* SrSc$_{2}$O$_{4}$ (Fd$\bar{3}$m, no. 227): DFT (PBEsol) average ε$_{∞}$ 4.175, polarization-averaged long-wavelength refractive index 2.043, birefringence Δn (n$_{e}$ − n$_{o}$) 0.000
* YSeF (P$\bar{6}$m2, no. 187): DFT (PBEsol) average ε$_{∞}$ 6.788, polarization-averaged long-wavelength refractive index 2.605
* KCl (Cmcm): DFT (PBEsol) average ε$_{∞}$ 2.066, polarization-averaged long-wavelength refractive index 1.437 [experiment: KCl (Fm-3m): refractive index 1.49 (at 1064 nm); KCl (NaCl type, Fm-3m): electronic permittivity 2.13]
* Cu2InAlS4 (I-42m): r²SCAN+D3(BJ)-ATM (remark: doubtful) average ε$_{∞}$ 6.843, polarization-averaged long-wavelength refractive index 2.616
* LaAgOSe (P4/nmm, no. 129), uniaxial [001] strain of +2%: DFT (PBEsol) (remark: doubtful) average ε$_{∞}$ 7.861, polarization-averaged long-wavelength refractive index 2.804
* Na$_{3}$H$_{2}$F (P$\bar{3}$m1, no. 164): DFT (PBEsol) average ε$_{∞}$ 2.708, polarization-averaged long-wavelength refractive index 1.646, birefringence Δn (n$_{e}$ − n$_{o}$) -0.055
* ZnSnF$_{6}$ (R$\bar{3}$, no. 148), ε$_{biax}$ = -1.5% in the (0001) plane: r²SCAN+D3(BJ) average ε$_{∞}$ 2.277, polarization-averaged long-wavelength refractive index 1.509, birefringence Δn (n$_{e}$ − n$_{o}$) 0.016
* InGa$_{2}$Al$_{2}$N$_{5}$ (Cm, no. 8): DFT (PBEsol) average ε$_{∞}$ 5.781, polarization-averaged long-wavelength refractive index 2.404